MACE-MPA-0 (machine-learned potential) gives a neutral Al vacancy in HgFeAl4S8 (F-43m) (28-atom cell, from the pure elements) an E_f of 4.40 eV.

GGA-PBEsol gives a neutral Yb interstitial in Yb (Fm-3m) (27-atom cell, from the pure elements) an E_f of 2.84 eV.

PBE+D3 gives a neutral Se-on-Te antisite in Cd2SeTe (R3m) (under -1.2% of biaxial strain in the (0001) plane ({111} on the underlying cubic axes), 28-atom cell, from the pure elements) (remark: doubtful: it includes the strain energy of another functional's geometry) an E_f of -0.36 eV.

GGA-PBE gives a neutral N interstitial in HgIn (R-3m) (32-atom cell, Hg-rich) (remark: doubtful) an E_f of 1.45 eV.

PBEsol+D3(BJ) gives a neutral missing sodium atom in antiperovskite Na3OCl (35-atom host supercell, chemical potentials taken from the elemental phases) (remark: doubtful: it includes the strain energy of another functional's geometry) an E_f of 3.01 eV.

PET-MAD-S 1.6 (machine-learned potential) predicts that neutral interstitial hydrogen in AlB2-type HfB2 (Hf-rich chemical potentials, 24 atoms per supercell, biaxial ε_∥ = +1.6% in (0001)) has an E_f of 1.30 eV.

optB86b-vdW gives a neutral missing selenium atom (site 2 of 4) in SnGe5Se6 (Pm, No. 6) (24-atom host supercell, chemical potentials taken from the elemental phases) (remark: doubtful: it includes the strain energy of another functional's geometry) an E_f of 2.06 eV.

PET-MAD-S 1.6 (machine-learned potential) gives a neutral strontium-on-potassium antisite in KSrNbPO6 (F-43m, No. 216) (40-atom host supercell, chemical potentials taken from the elemental phases) an E_f of -1.27 eV.

MACE-MPA-0 (machine-learned potential) gives a neutral iridium interstitial in K4IrO4 (I4/m, No. 87) (36-atom host supercell, chemical potentials taken from the elemental phases) an E_f of 2.23 eV.

PET-OMat-S (machine-learned potential) predicts that a neutral iridium-on-iron antisite in FeIrMn2 (Fm-3m, No. 225) (32-atom host supercell, chemical potentials taken from the elemental phases) has an E_f of -0.45 eV.

r²SCAN predicts that a neutral As vacancy (site 3 of 3) in Ga2Al3As3Sb2 (Cm) (30-atom cell, from the pure elements) (remark: doubtful: it includes the strain energy of another functional's geometry) has an E_f of 3.41 eV.

r²SCAN predicts that a neutral tellurium-on-selenium antisite in Zn3SeTe2 (P3m1, No. 156) (24-atom host supercell, chemical potentials taken from the elemental phases) has an E_f of 0.44 eV.

GGA-PBEsol predicts that neutral interstitial hydrogen in TaN (P-3m1, No. 164) (36-atom host supercell, N-rich regime) has an E_f of 1.33 eV.

PBEsol+D3 gives a neutral missing chlorine atom in CaFCl (P4/nmm, No. 129) (referenced to the elemental phases, 24 atoms per supercell, biaxial ε_∥ = +0.75% in (001)) (remark: doubtful: it includes the strain energy of another functional's geometry) an E_f of 5.03 eV.

r²SCAN gives a neutral missing zirconium atom (site 1 of 4) in HfZr4C2N3 (Cm, No. 8) (30-atom host supercell, chemical potentials taken from the elemental phases) (remark: doubtful: it includes the strain energy of another functional's geometry) an E_f of 5.16 eV.

GGA-PBE predicts that a neutral ruthenium-on-copper antisite in RuCuAl2 (P4/mmm, No. 123) (32-atom host supercell, chemical potentials taken from the elemental phases) has an E_f of -1.13 eV.